First-principles data

compound  system  functional  d$_{min}$(W–W) [Å]  max. W-W bond distance [Å]  shortest W(surface)–C(adsorbate) bond length [Å]  W-C bond length to adsorbate (max) [Å]
bare W(110)  surface W atom (bonded to 10 W, and to 2 C of the adsorbate; 0.1 Å above the adsorbate-free surface's top heavy atom) beside intact adsorbed hexafluoroacetylacetone (enol), coverage 0.88 per nm²  r²SCAN+rVV10  2.73  3.22  2.28  2.57